Simulation summary

We ran PBEsol on tetragonal LaBi2O4Cl [P4/mmm] (same cell size and shape as TmBi2O4Cl) and found that its average nearest-neighbor distance is 2.367 Å and its mean bond length between the La site and its 8 nearest neighbours is 2.439 Å.